DFT results

transition state for O diffusion into Co/Si-terminated CoSi2(110), 9.9 O nm⁻² adsorbed layer with 8 atoms per cell, most weakly bound atom, between its lowest-energy site at depth 0 to 2.15 Å and that at depth 2.15 to 4.3 Å, other atoms of the layer left on the surface / rev-vdW-DF2 / vibrational frequency of O in the fixed host (lower of two modes across the path): 374 cm⁻¹ / vibrational frequency of O in the fixed host (higher of two modes across the path): 669 cm⁻¹